| Formula | Space group | Case | Method | Remark | Result |
|---|---|---|---|---|---|
| PtPdCdIn | #47 | - | vdW-DF-cx | doubtful | mean Fermi velocity 7.834 10⁵ m/s |
| CaIn₂Sb | #123 | at p = 4.5 GPa | mBEEF | doubtful | mean Fermi velocity 7.953 10⁵ m/s |
| Pd₂CuGa | #123 | under biaxial strain of -1.6% in the (001) plane | SCAN | doubtful | mean Fermi velocity 5.926 10⁵ m/s |
| Mo₂GaC | #187 | sheared by +1.5% between the [11̄00] and [112̄0] axes | r²SCAN | - | mean Fermi velocity 3.755 10⁵ m/s; energy relative to the unstrained cell 0.881 meV/atom; shear stress 1.241 GPa |
| CaZn | #63 | sheared by +2.4% between the [100] and [010] axes | r²SCAN | doubtful | mean Fermi velocity 4.943 10⁵ m/s |
| Bi | #62 | at p = 2 GPa | optPBE-vdW | - | mean Fermi velocity 5.895 10⁵ m/s |
| α-Ta₂C | #164 | sheared by +3.38% between the [11̄00] and [0001] axes | r²SCAN | - | mean Fermi velocity 4.579 10⁵ m/s; energy relative to the unstrained cell 6.358 meV/atom; shear stress 4.090 GPa |
| HfN | #194 | - | HISS | doubtful | mean Fermi velocity 8.514 10⁵ m/s |
| Au₃Sn | #225 | - | BEEF-vdW | doubtful | mean Fermi velocity 11.45 10⁵ m/s |
| PdAgGa₂ | #123 | - | HSE03 | doubtful | mean Fermi velocity 10.86 10⁵ m/s |
| HfZrN2 | P-6m2 | started as P-6m2 | vdW-DF2 | doubtful | mean Fermi velocity 4.579 10⁵ m/s |
| Ru₂CoSn | #216 | - | PBEsol | - | mean Fermi velocity 2.111 10⁵ m/s |
| L10 AuCu | #123 | ε_[110] = -0.8%, uniaxial | r²SCAN | doubtful | mean Fermi velocity 9.803 10⁵ m/s |
| LaBi | #123 | at p = 6 GPa | TM | doubtful | mean Fermi velocity 3.822 10⁵ m/s |
| In₂BiS | #166 | - | PBEsol | doubtful | mean Fermi velocity 7.445 10⁵ m/s |
| LiNbPt2 | P4/mmm | -1% biaxial strain in the (001) plane | BEEF-vdW | doubtful | mean Fermi velocity 5.250 10⁵ m/s; energy relative to the unstrained cell 1.660 meV/atom |
| ZrZnPbAl | Pmmm | - | PBEsol | doubtful | mean Fermi velocity 5.866 10⁵ m/s |
| CoGe | P63/mmc | - | PBEsol | doubtful | mean Fermi velocity 4.847 10⁵ m/s |
| SiPd₂ | #139 | sheared by +2.25% between the [100] and [001] axes | WC | doubtful | mean Fermi velocity 7.943 10⁵ m/s |
| RuPtNiAl | #216 | - | HSE06 | - | mean Fermi velocity 2.069 10⁵ m/s |
| MgCa | #221 | - | HSE06 | doubtful | mean Fermi velocity 7.065 10⁵ m/s; Poisson's ratio (Hill average) 0.255 |
| hcp Co | #194 | ε_[11̄00] = -2.4%, uniaxial | TM | doubtful | mean Fermi velocity 3.462 10⁵ m/s |
| AsCu₃ | #221 | - | rev-vdW-DF2 | doubtful | mean Fermi velocity 9.109 10⁵ m/s |
| 1T-SiTe2 | P-3m1 | -1.2% uniaxial strain along [1-100] | HSE06+D3(BJ) | - | mean Fermi velocity 5.759 10⁵ m/s; energy relative to the unstrained cell 0.780 meV/atom; uniaxial stress, positive in tension -0.921 GPa |
| L12 ZrPt₃ | - | - | rSCAN | doubtful | mean Fermi velocity 3.836 10⁵ m/s |
| BaSrRhSi | #160 | - | LDA | doubtful | mean Fermi velocity 2.756 10⁵ m/s |
| TiMoRu₂ | #123 | under biaxial strain of +1.6% in the (100) plane | WC | - | mean Fermi velocity 4.320 10⁵ m/s; energy relative to the unstrained cell 10.81 meV/atom; mean in-plane stress, positive in tension 7.248 GPa |
| ZnSbAs | P3m1 | on the lattice of HgSbAs | LDA | doubtful | mean Fermi velocity 8.539 10⁵ m/s |
| HfZr₂In | #123 | - | PBEsol | doubtful | mean Fermi velocity 3.125 10⁵ m/s |
| AuAg | #11 | - | optPBE-vdW | doubtful | mean Fermi velocity 11.08 10⁵ m/s |
| S | #221 | at p = 1.5 GPa | r²SCAN-L | doubtful | mean Fermi velocity 14.44 10⁵ m/s |
| B11 TiAg | P4/nmm | - | HSE06 | doubtful | mean Fermi velocity 7.239 10⁵ m/s |